Nb substituting for Mo in W7Mo (R-3m) (1 in 4) was studied in r2SCAN, where its density of states within about 0.4 eV of the Fermi level equals 0.463 states/eV per atom.
CuAuF5 (copper gold fluoride) (C2/c) was studied in PBEsol, where its largest spin moment on one atom equals 0.000 μB.
Within r2SCAN, the (010) surface of Fe3CoNi6 (P21/m) (6.0 Å film) is found to have a surface energy of 2.19 J/m2.
Within PBEsol+U, the (100) surface of AgZnVO4 (I-4) (7.6 Å film) is found to have an electron affinity of 4.38 eV.
TaPd2Au6 (C2/m) was studied in r2SCAN, where its shortest distance between two atoms equals 2.787 Å.
Within MACE-MPA-0 (machine-learned potential), AlVO4 (aluminum vanadium oxide) (F-43m) is found to have a bulk modulus of 94 GPa.
Hg3Zn3Se2S2Te2 (Cm) was studied in PET-OMat-S (machine-learned potential), where its shear modulus (Hill average) equals 18.12 GPa, its Young's modulus (Hill average) equals 48.01 GPa, its highest zone-centre vibration of the computed cell equals 273.1 cm⁻¹, its energy of mixing from Hg3Zn3Se4Te2 and Hg3Zn3S4Te2 in the Cm structure equals -5.984 meV/atom, its Poisson's ratio (Hill average) equals 0.325 and its longitudinal speed of sound in a polycrystal equals 3.317 km/s.
intermetallic ScTa4Fe5 (P4/mmm) was studied in PBEsol, where its elastic constant C13 equals 142.9 GPa, its elastic constant C33 equals 320.1 GPa, its elastic constant C44 equals 68.94 GPa, its largest spin moment on one atom equals 1.130 μB, its Poisson's ratio (Hill average) equals 0.330 and its longitudinal speed of sound in a polycrystal equals 5.014 km/s.
NiMoF6 (nickel molybdenum fluoride) (R-3) was studied in PBEsol, where its calculated gap between filled and empty levels equals 0.034 eV.
Within r2SCAN, the neutral Sn self-interstitial (Sn_i) in Cs2SnZn2Te4 (cesium tin zinc telluride) (P-1) (27-atom cell, μi = μi(pure element)) (remark: doubtful: it includes the strain energy of another functional's geometry) is found to have a defect formation energy of 2.37 eV.
A film, in (001) orientation, of CsLiPbSe2 (cesium lithium lead selenide) (around 10 Å in thickness, indices relative to the ordered structure's axes) was studied in LDA, where its electron affinity equals 2.61 eV.
Within r2SCAN, a (110)-oriented surface of Zr2Ti2CrN5 (zirconium titanium chromium nitride) (I4mm) (6.6-Å-thick slab) (remark: not the ground state) is found to have a density of states within about 0.2 eV of the Fermi level of 0.297 states/eV per atom, a spin polarisation near the Fermi level of -1.09 % and a largest spin moment on one atom of 2.899 μB.